DFT results

According to DD-PBE0, interstitial Cl in amorphous In-Ga-Zn oxide (In:Ga:Zn = 4:1:1) (Fermi level at the conduction band minimum, against ½Cl2) (remark: a learned potential made the glass; not checked against measurements) has a site-to-site standard deviation of the formation energy in charge state -1 of 0.40 eV.

According to DFT-HSE06, fluorine interstitial defect in a-In-Zn-O, In/Zn = 5/1 (Fermi level at the conduction band edge, relative to ½F<sub>2</sub>) (remark: a learned potential made the glass; not checked against measurements) has a site-to-site standard deviation of the formation energy in charge state -1 of 0.28 eV.